First-principles data

r²SCAN+rVV10 run on clean α-Al2O3(0001) surface, reaction HfCl3* → HfCl2* + Cl* (further dissociation; following HfCl4 → HfCl3* + Cl*; the grafted Hf is bonded to three O of the surface), periodic surface cell, 1.37 nm² finished: length of the new Cl-Al bond in the product = 2.12 Å